Calculated properties

compound, space group, system, theory, remark, result
third transition state in the aqueous cleavage of the Si-N bond of Si(NH2)(OH)2-NHSiH3 (a cluster model of silicon nitride) by OH⁻ with N(CH3)4⁺, -, "3 further explicit waters, etchant at 1 mol/L, its parts already together, associative path; at this point: Si-N breaks and 2 H transfers", ωB97M-V/SMD//B3LYP-D4, -, WBI of the Si–N bond to the leaving group 0.47; intrinsic atomic orbital (IAO) charge on the Si center 1.78 e; IAO charge on the leaving N -1.05 e
"oxidation of the Si-H bond of Si(OSiH3)2(SiH3)-H by H2O2 in aqueous HF-containing solution, Si(OSiH3)2(SiH3)-H modelling native SiOx on Si", -, "3 further explicit waters, etchant at 1 mol/L, its parts already together, multistep oxidation", ωB97M-V/SMD//B3LYP-D4, this method missed its lab check, "electronic energy of the reactant complex relative to the isolated reactants -24.2 kJ mol⁻¹; electronic energy ΔE of transition state 1 (hydrogen transfer and Si–O bond formation) referenced to the free reactants 13.8 kJ mol⁻¹; electronic energy of the intermediate (IM, adduct) relative to the separated-reactant asymptote 11.0 kJ mol⁻¹; electronic energy of the second transition state relative to the separated reactants, H-O forms, Si-H breaks, O-O breaks and H transfer 74.4 kJ mol⁻¹; electronic energy of the post-reaction complex with respect to the separated reactants -496.3 kJ mol⁻¹"
gas-phase dissociative ionization e⁻ + Cu(nacnac)(C2H4) → Cu(nacnac) + C2H4⁺ + 2 e⁻, -, "nacnac: N,N'-dimethyl-2,4-pentanediiminato", PBE0-D3(BJ)//ωB97X-D3(BJ), not checked against measurements, "E_th (thermochemical, 0 K) 11.63 eV"
reaction of F⁻ with Si(OH)3-CH2F in water that breaks the Si-C bond (cluster model of an as-made or post-plasma low-k film), -, "3 further explicit waters, etchant at 1 mol/L, associative path", ωB97M-V/SMD//B3LYP-D4, this method missed its lab check, "ΔG(separated reactants → reactant complex) at 25 °C 10.2 kJ mol⁻¹; G_rel of the 1st TS (forming Si–F bond, 25 °C, zero at separated reactants) 28.9 kJ mol⁻¹; G_rel of the intermediate (adduct, 25 °C, separated reactants as reference) 21.1 kJ mol⁻¹; G_rel(TS2) at 25 °C (Si–C bond rupture and H transfer, separated reactants = 0) 126.8 kJ mol⁻¹; ΔG_PC relative to isolated reactants (T = 25 °C) -78.4 kJ mol⁻¹"
NH3* dissociation to NH2* and H* on Rh(211) with 1.7 preadsorbed methylcyclopentadienyl groups per nm², -, 1.78 nm² cell, harmonic transition-state theory on r²SCAN+rVV10//rev-vdW-DF2, the same calculation in rev-vdW-DF2 missed its lab check on clean surfaces' barriers; the layer has a lower arrangement that the search missed; the slab's lower magnetic state isn't used, "log10(k_1/s⁻¹), forward step, T = 200 °C 3.7; log10(k_1/s⁻¹), forward step, T = 300 °C 5.2; log10(k_1/s⁻¹), forward step, T = 400 °C 6.2; log10 of the reverse rate coefficient in s⁻¹ per surface site at 300 °C, for unit coverages of the reacting species -0.5"
solid Fe(C16H23Si)2 (C16H23Si has SMILES CC(C)(C)c1c[c-]([Si](C)(C)C)c2ccccc12), -, "molecular crystal, space group P21/c, 4 formula units per primitive cell, an ordered model of a disordered crystal", PBE0-D4//rev-vdW-DF2, the same calculation in rev-vdW-DF2 missed its lab check on differences between like compounds, "vibrationless sublimation energy Δ_subE at 0 K 133.3 kJ mol⁻¹; heat of sublimation at 298 K (approximated as static energy − 2RT) 128.4 kJ mol⁻¹; change in D4 dispersion energy on sublimation (static, gas minus crystal) 161.5 kJ mol⁻¹"
Al(C2H5)3 adsorbed on the N(CH3)2-precovered Al-terminated Al3Ti(110) surface (2.9 N(CH3)2/nm²), -, 1.4 nm² cell, rev-vdW-DF2, this method missed its lab check on clean surfaces; it may split as it lands, adsorption energy (negative values indicate binding) -0.76 eV
GaAl7N8, Cm, "Pt on Ga's site, an ordered alloy", r²SCAN with HSE06 band edges, -, lowest value of q among the stable charge states -3 e
polar orthorhombic Hf0.5Zr0.5O2 (space group Pca2_1) with 12.5% of the cations replaced by Sc and 6.25% by Mo, -, "stress-free, one quasi-random Hf13Zr13Sc4Mo2O64 cell, uniform polarization reversal with oxygen crossing the cation planes, through Pbcm", r²SCAN+rVV10, this method missed its lab check; real films switch at far lower fields, "E_c (intrinsic, max. path slope, forward) 16.4 MV/cm; intrinsic coercive field for backward switching, from the steepest slope of the energy path 16.2 MV/cm"
"substitutional silicon (Si_Hf) near the interface in an amorphous HfO2-on-In3GaZn2O8 stack, both layers amorphous", -, "0.2 Å into the amorphous In3GaZn2O8 from interface 1, at a site bonded to 6 O, Fermi level at the VBM of amorphous In3GaZn2O8, against Si and hcp Hf", DFT-HSE06, one site in one model; includes a wider rearrangement of the stack; a hybrid's energy for a metal is a doubtful reference; not checked against measurements, defect formation energy in charge state 0 2.62 eV
"Ge(111), with one H on each top Ge atom", -, "etch step (*Ge)2GeF2 + F2(g) → (*Ge)GeF3 + *GeF (F2 breaking the Ge-Ge back bond; once the site has reacted with 1 HF), 1.25 nm² cell", HSE06-D3(BJ)//r²SCAN+rVV10, not checked against measurements, reaction energy from separated reactants to product at the most favorable site found -5.76 eV
non-crystalline In–Ga–Zn oxide with [In]:[Ga]:[Zn] = 10:1:1, -, "In atom (with a share of the trapped electrons; neighbours O at 2.15, 2.16 and 2.24 Å; nearest metal In at 2.85 Å; 2.09 Å from the defect) at an O vacancy holding one H (charge -1; as H on metal; the missing O was bonded to 3 In and 1 Zn; nearest metals In at 2.1 Å, In at 2.1 Å, Zn at 2.2 Å, In at 2.6 Å and Zn at 3.7 Å)", r²SCAN ΔSCF, "not checked against measurements; a learned potential made the glass; it may ionize in a larger cell; metals trap two of the electrons, and in HSE06 such forms are almost never as stable as charge +1; without the cell's charged background, about 0.2 eV higher per unit of positive charge", "E_B(In 3d) − ⟨E_B(In 3d, defect-free film)⟩ -0.14 eV"
3.7 S/nm² adsorbed on the initially bare 4H-SiC (11-20) surface, -, 1.07 nm² cell, r²SCAN+rVV10, this method missed its lab check on level shifts, valence band maximum of the slab's upper half relative to vacuum -5.61 eV; local LUMO energy in the slab's upper half (vacuum level as zero) -3.95 eV
amorphous InZnO_x (In/Zn = 1/3), -, "O atom (bonded to 4 Zn; 3.88 Å from the defect) at an O vacancy holding one H (charge -1; as H on metal; the missing O was bonded to 3 In and 1 Zn; nearest metals In at 1.6 Å, In at 2.0 Å, Zn at 2.3 Å, In at 2.7 Å and In at 3.6 Å)", HSE06 on r²SCAN geometries, "such values missed their lab check; a learned potential made the glass; it may ionize in a larger cell; metals trap two of the electrons, and in HSE06 such forms are almost never as stable as charge +1", ¹⁷O quadrupole coupling constant (C_Q) -2.72 MHz
non-crystalline In–Ga–Zn oxide with [In]:[Ga]:[Zn] = 1:4:1, -, "Ga atom (bonded to 4 O; 3.23 Å from the defect) at interstitial H (charge -1; as H on metal; nearest metals In at 1.8 Å, In at 3.0 Å, Ga at 3.1 Å, Ga at 3.2 Å and Ga at 3.2 Å)", DFT-r2SCAN, such values missed their lab check; a learned potential made the glass; usually not the lowest form at this charge; includes a lasting rearrangement of the glass, NQCC C_Q for Ga-71 23.3 MHz; electric field gradient asymmetry parameter 0.52
InP, F-43m, "Ge on In's site at the perfect screw dislocation, Burgers vector 1/2⟨110⟩, line along ⟨110⟩, core structure: glide set, reconstructed with a double period, one defect per 16.7 Å of line", DFT-r2SCAN, not checked against measurements, "+1/0 charge-state transition energy at the dislocation core, referenced to the bulk valence band edge 0.85 eV; 0/-1 charge-state transition energy at the dislocation core, referenced to the bulk valence band edge 0.89 eV"
amorphous In-Ga oxide (In:Ga = 2:1), -, "In atom (bonded to 5 O; 3.04 Å from the defect) at interstitial H (charge -1; as a hydroxyl; nearest metals Ga at 2.4 Å, In at 2.6 Å, Ga at 2.8 Å, In at 3.0 Å and In at 3.1 Å)", LAK on r²SCAN geometries, "such values missed their lab check, which had only other elements; a learned potential made the glass; metals trap two of the electrons, and in HSE06 such forms are almost never as stable as charge +1", QCC C_Q for In-115 326 MHz
rutile stannic oxide, "P4_2/mnm, #136", "O-site N, net spin 2 μB at charge +3 and 1 μB at charge +2", r²SCAN + one-dimensional multiphonon theory with HSE06 coupling, "it has rearranged away from the named sites; one charge is never the lowest (negative U); one charge would lose its carrier to a band; from an extrapolated curve; other routes probably dominate; depends on where the coupling is taken; such values missed their lab check badly, and real capture can be far faster", direct MPE electron capture cross section at 300 K (initial charge +3) 8.6e-15 cm²
elemental silicon-I, -, "Ge–N defect pair (Ge_Si–N_i), net spin 0 μB at charge +1 and 1 μB at charge 0", DD-r²SCAN, such values missed their lab check, "Franck–Condon energy E_FC in final charge state +1, from the ground-state geometry of initial charge state 0 0.18 eV; Huang–Rhys factor on the q = +1 potential energy surface, starting from the q = 0 structure 9.7; effective phonon energy at charge +1, +1/0 configuration coordinate 18 meV; Franck–Condon energy E_FC in final charge state 0, from the ground-state geometry of initial charge state +1 0.11 eV; Huang–Rhys factor on the q = 0 potential energy surface, starting from the q = +1 structure 4.6; effective phonon energy at charge 0, +1/0 configuration coordinate 23 meV"
otherwise clean GaN(10-10) surface, -, "reaction H2(g) + Cl* → H* + HCl(g) (exchange with a surface group; the molecule's H atom bonds to the surface group's Cl atom, and the rest of the molecule stays on the surface) at a surface Ga atom, a neighbouring N bears H, 1.32 nm² cell", HSE06-D3(BJ)//r²SCAN+rVV10, not checked against measurements; the products lie above the transition state; the saddle covers only part of the step, "barrier height referenced to the adsorbed state 0.67 eV; ΔE‡ measured from the infinitely separated reactants 0.46 eV; overall reaction barrier, maximum energy rise from any state to a subsequent state, including product desorption 1.44 eV"
anatase titania, "I4_1/amd, #141", "La diffusing interstitially, path: the lowest for long-range travel within one plane, charge +3", DFT-r2SCAN, a rival form or path lies close; not checked against measurements, "E_m(ΔV/V_0 = +1.5%, hydrostatic strain) 1.490 eV; E_m under [100] uniaxial stress at -1% strain (most favourable orientation) 1.318 eV; E_m under [100] uniaxial stress at +1% strain (most favourable orientation) 1.308 eV"
interstitial H in amorphous Sn-Zn oxide (Sn:Zn = 1:1), -, -, DD-PBE0 + transition-state theory with r²SCAN prefactors, "a learned potential made the glass; the activation energy is too high, to judge by measurements on In-Ga-Zn oxides", "σ_Ea of the defect diffusion coefficient over samples, charge +1, 100 to 400 °C 0.14 eV"
amorphous SiO2 with 4.1 OH per nm², -, "reaction O-H* + O-NbF4* → (O)2NbF3* + HF (later ligand exchange; following O-H* + NbF5 → O-NbF4* + HF; the grafted Nb is bonded to one O and one OH of the surface), 1.45 nm² cell", ωB97M-V//r²SCAN+rVV10, not checked against measurements; one patch of a glass that a learned potential made, "energy of reaction to the separated products 1.39 eV; energy of reaction to the separated products, best of the sites examined 1.08 eV; E_rxn, adsorbed final state, no desorption 1.11 eV; E_des (product) 0.28 eV"
InF3 bulk, R-3c, etch reaction InF3(s) + 3 CF3COOH(g) → In(CF3COO)3(g) + 3 HF(g), r²SCAN+rVV10, -, "overall reaction energy, normalized per atom removed 2.27 eV"
CH3 adsorbed on Al-terminated Al3Ta(110) precovered with 8.6 CH3O per nm², -, 1.4 nm² cell, optB88-vdW//rev-vdW-DF2, "the same calculation in rev-vdW-DF2 missed its lab check on clean surfaces; the surface itself rearranges; the layer rearranges into a higher form than its reference, and a lower one may exist; the layer has a lower arrangement that the search missed", adsorption energy (negative values indicate binding) -1.95 eV; ΔE_ads relative to the clean surface (positive = weaker adsorption) 0.19 eV
reaction Ru(chd)(CO)3* → Ru(CO)3* + chd* on Al-terminated RuAl(100) precovered with 6.2 CH3 per nm², -, "1.61 nm² cell, chd: 1,3-cyclohexadiene", harmonic transition-state theory on RPBE//rev-vdW-DF2, "DFT didn't follow the whole path; may be too fast, as any rise to the separated fragments isn't counted", log10 of the unblocked reaction probability per gas-surface encounter at 300 °C (no blocking by the layer) -30.6
gaseous CH3SiH(CH3)SiF2CH3, -, -, ωB97X-D3(BJ), -, dipole moment 2.23 D
Sc at the Σ11 (332) symmetric tilt grain boundary about [1-10] in bcc Mo, -, one solute atom per 0.93 nm², DFT-r2SCAN, not checked against measurements, "E_seg^FS (substitutional site in bulk Mo → most stable site on either fracture surface, negative = bound) -1.55 eV"
Si30B8O72 model of borosilicate glass with four B for every 15 Si, -, "one NH3 molecule, at one cell's bottleneck, in a ring of 7 Si and 7 O atoms, centred 1.85 Å from the nearest atom of the undisturbed glass, closest contact H to O 2.01 Å", r²SCAN+rVV10, the glass is a bond-switching model; a lower path may be missing, "hop length d over the migration barrier 4.4 Å; maximum net displacement of a glass atom in the jump over the barrier 1.1 Å; diffusion barrier of that individual hop from its less stable site, with coarser settings 0.71 eV; single-jump E_a from the more stable side (coarser settings) 1.26 eV"
decomposition of Al(CH3O)(CH3)* to Al(CH3O)* + CH3* on D0₂₃-structured (I4/mmm) ZrAl3(110) with Al termination, -, -, optB88-vdW//rev-vdW-DF2, the same calculation in rev-vdW-DF2 missed its lab check, reaction barrier measured from the adsorbed reactant 0.95 eV
alpha-Al2O3, R-3c, "C on O's site next to Ge on Al's site, charge 0, spin 1/2, about C1 symmetry, nucleus: Al with 5 O at 1.88 to 2.03 Å and 1 C at 1.91 Å, 1.91 Å from the atom with the most spin", DFT-HSE06, -, ²⁷Al quadrupolar coupling constant -13.4 MHz; asymmetry parameter η 0.20; site spin magnetisation (Voronoi-cell integration) 0.010 electrons; atomic s spin population ρ_s (PAW sphere) -0.003 electrons; p contribution to the site's PAW-sphere spin magnetisation -0.001 electrons; d-orbital spin population in the atom's PAW sphere 0.004 electrons
reaction Ti(N(CH3)2)2Cl2* → Ti(CH3NCH2)(N(CH3)2)Cl2* + H* on Si-terminated C54-TiSi2(111) precovered with 17.6 Ti per nm², -, 1.36 nm² cell, rev-vdW-DF2, this method missed its lab check on clean surfaces' barriers; the program warned about an electronic state; an adsorbed state may be short-lived; it may split as it lands, reaction barrier measured from the adsorbed reactant 0.42 eV